Simulation summary

SevenNet-0 (machine-learned potential) run on LiHS (space group Ama2) finished: energy relative to the Pcca structure = -2.250 meV/atom